* titanium trialuminide (I4/mmm), Hg on the Al site (site 1 of 5), 8.33% Hg: hybrid DFT (HSE06) DOS within ~0.4 eV of E_F 0.332 states/eV per atom
* Ba3 La4 O9 (R3), Y on the La site (site 4 of 4), 1 in 8: DFT-PBEsol ΔE_sub -0.89 eV
* Sn4SbP2 (R-3m), (10-11) surface, 7.0 Å film: DFT-PBEsol ⟨d_NN⟩ 2.701 Å, z_max − z_min of the slab's atomic positions 5.989 Å, minimum interatomic distance 2.593 Å
* Bi2 O9 Si3 (P63/m), W on the Si site, 1 in 6: DFT-PBEsol ΔE_sub 5.09 eV
* Co5 Pt1 Rh2 Ru2 (C2/m): DFT-PBEsol DOS within ~0.4 eV of E_F 1.409 states/eV per atom, spin polarization around the Fermi energy -17.44 %, largest atomic spin magnetic moment 1.737 μB
* O6 Sn1 Ta2 (C2/m), (010) face, 7.7 Å film: hybrid DFT (HSE06) calculated band gap 3.68 eV
* Nb1 S8 Se2 Sn4 (P-3m1), Sb on the Sn site (next to 3 S and 3 Se), 1 in 16: SG4 DOS within ~0.4 eV of E_F 0.225 states/eV per atom
* AlBPSb (P3m1): DFT-PBEsol bulk modulus B 91 GPa
* Ge1 P1 Ru2 Sr1 (I4mm): PET-MAD-S 1.6 (machine-learned potential) E_f -0.81 eV/atom
* As1 Se3 Y4 (I4/mmm), Zr on the Y site (next to 2 As and 4 Se), 1 in 16: DFT-PBEsol ΔE_sub 1.53 eV
* Co1 Rh3 (P63/mmc), neutral Rh-site vacancy, 24-atom cell: hybrid DFT (HSE06) DOS within ~0.4 eV of E_F 0.636 states/eV per atom, spin polarization around the Fermi energy -22.94 %, largest atomic spin magnetic moment 2.531 μB
* rhombohedral LAO (R-3c), Hf on the Al site, 1 in 8: PET-OMat-S (machine-learned potential) ΔE_sub -0.38 eV
* Ag4 Au5 Cu1 (P2/m): hybrid DFT (HSE06) DOS within ~0.4 eV of E_F 0.211 states/eV per atom
* As1 B2 P1 (P-4m2), neutral As-site vacancy, 32-atom cell: DFT (LDA) (remark: doubtful) total spin moment per cell 0.366 μB, largest atomic spin magnetic moment 0.029 μB
* CaMgAl (P-62m), (10-10) surface, 13.5 Å film: hybrid DFT (HSE06) (remark: doubtful: it includes the strain energy of another functional's geometry) surface energy per unit area 0.93 J/m^2
* In2 N3 Sc1 (Immm), (010) face, 9.3 Å film: hybrid DFT (HSE06) electron affinity 2.93 eV
* C7 Ge1 Si8 (Pmm2), N on the C site (site 2 of 5), 1 in 14: DFT (LDA) (remark: doubtful: it includes the strain energy of another functional's geometry) ΔE_sub -0.87 eV
* Mo8 Ru1 (I4/mmm), neutral Mo-site vacancy (next to 6 Mo and 2 Ru), 27-atom cell: hybrid DFT (HSE06) DOS within ~0.4 eV of E_F 0.558 states/eV per atom
* Ba2YS3 (P-3m1): DFT (r2SCAN) mean atomic volume 28.1 Å3/atom
* Ti5Pd (Cmmm): DFT (r2SCAN) E_f -0.18 eV/atom
* Pd3 Pt1 (P-6m2), (11-20) face, 8.2 Å film: HSEsol calculated band gap 0.00 eV
* ordered In0.25Ga0.75As (Pmm2): HISS calculated largest energy gap near the Fermi level 1.282 eV, calculated E_LUMO − E_HOMO 1.282 eV [measured: In0.25Ga0.75As (alloy, F-43m): band gap 1.18 eV (film, strained on GaAs, optical measurement)]
* CuAu-ordered copper indium sulfide (P-4m2), Se on the In site, 1 in 8: DFT (r2SCAN) total spin moment per cell 1 μB, largest atomic spin magnetic moment 0.189 μB
* Ti1 Y8 (I4/mmm): PET-MAD-S 1.6 (machine-learned potential) E_f 0.16 eV/atom